L21 Pd2HfAl by r²SCAN → V/N 16.3 Å³/atom
LiScO2 (I41/amd) by r²SCAN → V/N 10.1 Å³/atom
Sr2BiCl (R-3m, no. 166) by r2SCAN+rVV10 → V/N 34.6 Å³/atom